Computed values

LDA predicts that SrRbSb (space group No. 129) (remark: doubtful: it includes the strain energy of another functional's geometry) has a formation energy per atom of -0.78 eV per atom.